Crystal	Space group	Theory	Result
Br₃C₂O₄Sc	C2/m	r2SCAN+rVV10	E_latt 191.7 kJ/mol
Bi₂EuPd₂	P4/nmm	DFT (r2SCAN)	V/N 25.1 A^3/atom
K2CoO3	Cmcm	r2SCAN+rVV10	mass density 3.51 g/cc; decomposition energy ΔE_d (compound minus competing phases) 32 meV atom⁻¹; atomization energy per atom 4.06 eV/atom
Mn₂P₂Pa	Pnma	DFT (r2SCAN)	V/N 16.6 A^3/atom
Bi₂Mn	I4/mcm	DFT (r2SCAN)	maximum atomic magnetic moment μ_max 4.10 Bohr magnetons; μ_0M_s 0.00 T; spin polarization ratio at the Fermi energy (absolute value) 0.0 %; lowest energy among non-FM spin configurations, referenced to FM -11 meV per magnetic atom
K3BAs2	C2/c	r2SCAN+rVV10	total magnetic moment per atom 0.00 Bohr magnetons per atom
I₅K₄Tl	C222₁	DFT (PBE)	V/N 46.2 A^3/atom
IrSBr	F-43m	DFT (PBE)	formation energy -0.30 eV/atom